- CH3CHCH3 adsorbed on Si/Ti-terminated C54-TiSi2(131) (axes a < b < c): optB88-vdW//rev-vdW-DF2 (remark: the same calculation in rev-vdW-DF2 missed its lab check) E_f (vs. CH4(g), H2(g)) 1.13 eV
- gas-phase reaction GaH2F → GaHF + H: ωB97M-V//PBE0-D3(BJ) (remark: not checked against measurements) BDE at 298 K 328.6 kJ mol⁻¹, reaction Gibbs energy, Δ_rG, at T = 298 K and p = 1 bar 293 kJ mol⁻¹, reaction Gibbs energy, Δ_rG, at T = 500 K and p = 1 bar 268 kJ mol⁻¹, reaction Gibbs energy, Δ_rG, at T = 700 K and p = 1 bar 242 kJ mol⁻¹